DFT results

AgAlSiTe3Se (space group P1) by DFT (r2SCAN) -> electron effective mass 0.55 m₀
Al2BPAs2 (space group P3m1) by DFT (r2SCAN) -> electron effective mass 0.17 m₀
Ga2In3N5 (space group R3m) by DFT (r2SCAN) -> electron effective mass 0.05 m₀
Au2SbAsS4 (space group P1) by PBEsol+D3(BJ) -> electron effective mass 0.39 m₀